Simulation summary

- RuNi$_{3}$GeSi$_{3}$ (space group Pm, no. 6): PBE avg. NN distance at the Ru site (10 neighbors) 2.590 Å
- PdRu$_{3}$Ge$_{2}$Si$_{2}$ (space group Pm, no. 6): PBE avg. NN distance at the Ru site (10 neighbors) 2.692 Å
- Ru$_{2}$Pd$_{2}$Si$_{3}$Ge (space group Pm, no. 6): PBE avg. NN distance at the Ru site (10 neighbors) 2.692 Å
- RuPtNi$_{2}$Si$_{4}$ (space group Pm, no. 6): r2SCAN avg. NN distance at the Ru site (10 neighbors) 2.572 Å
- CoRu3Ge2Si2 (space group Pm): PBEsol avg. NN distance at the Ru site (10 neighbors) 2.641 Å
- HfRu$_{2}$NiSi$_{4}$ (space group Pm, no. 6): r2SCAN avg. NN distance at the Ru site (10 neighbors) 2.677 Å
- Co2Ru2GeSi3 (space group Pm): PBEsol avg. NN distance at the Ru site (10 neighbors) 2.606 Å
- CoRu3Si4 (space group Pm): PBE avg. NN distance at the Ru site (10 neighbors) 2.633 Å